First-principles data

otherwise H-covered Si(001)-2×1, with its top layer of Ge, reaction GeH2C4H9* → GeH3* + CH2C(CH3)2(g) (β-hydride elimination; the group's β H atom goes to the Ge atom that bore the alkyl) at the two atoms of one dimer (Ge-GeH2C4H9 and Ge-H), cell area 2.36 nm²; r2SCAN+rVV10 (remark: not checked against measurements); activation energy Ea 3.28 eV; reverse barrier height measured from the adsorbed product state 2.24 eV
S adsorbed on clean Mo(211), coverage 8.3 nm⁻², 0.97 nm² supercell; rev-vdW-DF2//r2SCAN+rVV10 (remark: a rebuilt layer, which a real surface needn't reach; r2SCAN+rVV10 missed its lab check on level shifts; r2SCAN+rVV10's magnetism here may be an artefact); E_vac − EF 5.09 eV; Δφ vs. the unmodified surface 0.74 eV
ZrSiO4 (space group I41/amd), P on Si's site next to Y on Zr's site, in its lowest form at each charge; HSE (remark: not checked against measurements); donor level (+/0) above Ev 0.05 eV; rate of change with pressure of ET − EV for the (+1/0) level -8 meV/GPa; pressure dependence of the (+1/0) level depth below EC, d(EC − ET)/dP 35 meV/GPa
scission of surface-bound Ni(CO)4 into surface-bound Ni(CO)3 and CO on the Al/Ni termination of NiAl(110); harmonic transition-state theory on rev-vdW-DF2 (remark: this method missed its lab check on barriers; no saddle was found on the path); log10 of the reverse rate coefficient in s⁻¹ per surface site at 300 °C, for unit coverages of the reacting species 9.6; log10 of the probability of reaction per surface impingement from the gas at 300 °C 0.0